PBE+D3(BJ) run on ZrV2SSe5 (space group P3m1), -2.4% biaxial strain in the (0001) plane finished: net magnetic moment μ = 0.17 Bohr magnetons per atom
MACE-MPA-0+D3(BJ) (machine-learned potential) run on lutetium yttrium aluminum oxide (LuYAl2O6) (space group P-3m1) finished: lowest optical-branch frequency at the BZ center (negative for an imaginary mode) = 97.33 1/cm
DFT (PBE) run on ZrGeSi2O8 (space group P2/m), +2% biaxial strain in the (100) plane finished: harmonic mean of the directional hole effective masses = 1.837 mₑ, E(ε) − E(0) = 9.287 meV atom⁻¹, average in-plane stress (tensile positive) = 7.694 GPa
PET-MAD-S 1.6 (machine-learned potential) run on GeCSi10 (space group Cm), +3.38% shear strain between [010] and [001] (remark: without LO-TO splitting) finished: highest phonon wavenumber at q = 0 (without LO–TO splitting) = 670 1/cm